Formula & Symmetry & Theory & Remark & ΔEf [eV/atom] \\
\hline
Pb4CGe3 & Amm2 & TPSS & doubtful: it includes the strain energy of another functional's geometry & 0.70 \\
CdZnGe4O10 & Amm2 & PBEsol & - & -1.56 \\
MnTiAsP & P3m1 & PBE & - & -0.71 \\
Mg3CdGe2Si2N8 & P1 & PBE & - & -0.84 \\
NbWO5 & Amm2 & PBE & doubtful: it includes the strain energy of another functional's geometry & -2.33 \\
CdZn3S4 & Amm2 & PBE & doubtful: it includes the strain energy of another functional's geometry & -0.72 \\
TaNbC2 & P-6m2 & PBE & - & -0.58 \\
chromium vanadate (CrVO4) & Cmmm & PBEsol & - & -2.25 \\
CrFeCo4Ge2 & R-3m & PBEsol & - & -0.18 \\
SnPbGe2P2As2 & Cm & PET-MAD-S 1.6 (machine-learned potential) & - & 0.08 \\
Nb2Mo2Se3Te5 & P3m1 & rev-vdW-DF2 & - & -0.49 \\
SnZnO2 & R3m & PBE & - & -1.12 \\